1. GeTaN3 (Cc): DFT-r2SCAN net magnetization 0.0 μB per atom
2. BSeCl (Pnma): r2SCAN+rVV10 net magnetization 0.0 μB per atom